First-principles data

Er2CF2 (P-3m1) was studied in r²SCAN, where its largest atomic spin magnetic moment equals 2.788 μ_B.

Within HSE06+D3, InAlCl6 (C2) is found to have a computed minimum direct energy gap of 5.417 eV, a Hill shear modulus of 7.88 GPa, an E_VRH of 20.34 GPa and a Poisson's ratio νH in the Hill approximation of 0.291.

TiZr2S2Se4 (P3m1, #156) (at 0.5 GPa) was studied in r2SCAN+rVV10, where its Hill shear modulus equals 26.84 GPa, its E_VRH equals 65.85 GPa, its C11 equals 128.4 GPa, its C12 equals 28.77 GPa and its C13 equals 12.35 GPa.

Al4GaN4As (I-4m2, #119) (+1.5% uniaxial strain along [001]) was studied in GGA-PBEsol, where its D(E) averaged from about 0.2 eV below to about 0.2 eV above EF equals 0.135 states/eV per atom, its total energy per atom referenced to zero strain equals 1.033 meV per atom and its σ_uniaxial (tensile > 0) equals 1.566 GPa.

ZnBi2 (P-3m1, #164) (+1.8% shear strain between [1-100] and [0001]) was studied in r²SCAN (remark: doubtful: the cells may differ in a second way, such as a distortion that only some of them made, so their differences needn't come from the stated change), where its D(E) averaged from about 0.2 eV below to about 0.2 eV above EF equals 0.371 states/eV per atom.

CsReCl6 (R-3m, #166) was studied in r²SCAN (remark: doubtful: the average over energy may be far from the value at the Fermi level itself, and can even change the other way), where its D(E) averaged from about 0.2 eV below to about 0.2 eV above EF equals 0.474 states/eV per atom.

Ba6Ni5S15 (R32, #155) was studied in GGA-PBEsol, where its atomic volume equals 21.6 Å³ per atom.

Within LDA, Zn2SSe (Cm) is found to have an atomic volume of 20.2 Å³ per atom.